First-principles data

crystal  symmetry  case  method  result
AgAu<sub>7</sub>In<sub>2</sub>Sn<sub>2</sub>  I4/mmm  -  r2SCAN meta-GGA  free-carrier plasma frequency 5.15 eV; root-mean-square Fermi velocity 8.22 ×10⁵ m/s; bulk resistivity × electron mean free path 17.4 ×10⁻¹⁶ Ω m²; smallest intraband plasma frequency 3.43 eV; Drude plasma energy (maximum over directions) 5.82 eV; product of resistivity and electron mean free path along the most favourable axis 13.9 ×10⁻¹⁶ Ω m²
Ca2CoIr3Ga4  P-4m2  193Ir Mössbauer spectrum  r2SCAN meta-GGA  site-averaged isomer shift δ<sub>IS</sub> (rel. to Ir metal) 0.87 mm/s
ThVB<sub>4</sub>  Cmmm  -  r2SCAN meta-GGA  maximum spin moment within an atomic sphere 0.99 Bohr magnetons
CaAg<sub>6</sub>In<sub>6</sub>  Immm  -  r2SCAN meta-GGA  unscreened free-electron (Drude) plasma energy 5.02 eV; smallest eigenvalue of the unscreened plasma frequency tensor 4.56 eV; first (lowest) plasmon energy 9.56 eV; plasmonic quality factor −ε<sub>1</sub>/ε<sub>2</sub> at 633 nm 0.86; solar-weighted absorptance of an optically thick sample 26 %; visible light transmittance of a 10 nm film 19 %
Rb<sub>3</sub>CaMn<sub>2</sub>F<sub>9</sub>  P-3m1  -  HSE06 hybrid DFT  max. abs. magnetic moment per Mn atom (within atomic spheres) 4.26 Bohr magnetons
SrAu10In2  Fmmm  -  r2SCAN meta-GGA  reflectivity (450 nm) 60 %; reflectivity (550 nm) 74 %; reflectivity (633 nm) 76 %; reflectivity (650 nm) 77 %
NiRu2Pt  Pmma  99Ru Mössbauer spectrum  r2SCAN meta-GGA  site-averaged isomer shift δ<sub>IS</sub> (rel. to Ru metal) 0.00 mm/s
HfMnRu2  P4/mmm  -  r2SCAN meta-GGA  Hf 5d PDOS at E<sub>F</sub> (states/eV/Hf atom) 0.20; Mn 3d PDOS at E<sub>F</sub> (states/eV/Mn atom) 0.26; Ru 4d PDOS at E<sub>F</sub> (states/eV/Ru atom) 0.50
ScHfIr<sub>6</sub>  P4/mmm  -  r2SCAN meta-GGA  avg. Bader charge (Sc) 1.64 e; avg. Bader charge (Hf) 1.90 e; avg. Bader charge (Ir) -0.59 e
Ta<sub>4</sub>CoSi  P4/mcc  -  r2SCAN meta-GGA  electric field gradient V<sub>zz</sub> at Ta 11.5 ×10²¹ V/m²; tantalum electric field gradient (EFG) asymmetry parameter 0.23; size of the Ta NMR quadrupolar coupling C<sub>Q</sub> 880 MHz; highest-frequency Ta NQR line 188 MHz; electric field gradient V<sub>zz</sub> at Co 2.66 ×10²¹ V/m²; cobalt electric field gradient (EFG) asymmetry parameter 0.00
HfZr2Ir2CuAl3  Amm2  -  r2SCAN meta-GGA  occupation n_5d per Hf atom 3.0; occupied Hf 5d band centre relative to E<sub>F</sub> -3.03 eV; occupation n_4d per Zr atom 3.0; occupied Zr 4d band centre relative to E<sub>F</sub> -2.83 eV; occupation n_5d per Ir atom 8.0; occupied Ir 5d band centre relative to E<sub>F</sub> -3.31 eV
BaSrFe<sub>4</sub>O<sub>8</sub>  Imm2  -  r2SCAN+U  maximum spin moment within an atomic sphere 3.66 Bohr magnetons; stabilization energy of the best altermagnetic state over the best competing magnetic state -68 meV per magnetic atom
Ba<sub>2</sub>Y<sub>2</sub>O<sub>5</sub>  C2/m  -  r2SCAN meta-GGA  ⟨V<sub>Bader</sub>⟩(Ba) 23.6 Å3; ⟨V<sub>Bader</sub>⟩(Y) 13.2 Å3; ⟨V<sub>Bader</sub>⟩(O) 16.6 Å3
TiTa<sub>5</sub>Mn<sub>4</sub>  P4/mmm  -  r2SCAN meta-GGA  calculated energy band gap 0.00 eV
AgCl3  R-3m  -  r2SCAN+rVV10  hole effective mass m<sub>h</sub>* in the (001) plane 1.8 m₀; hole effective mass along the c axis 0.98 m₀
Zr5Zn3  P4/mmm  -  r2SCAN meta-GGA  reflectivity (450 nm) 55 %; reflectivity (550 nm) 56 %; reflectivity (633 nm) 56 %; reflectivity (650 nm) 55 %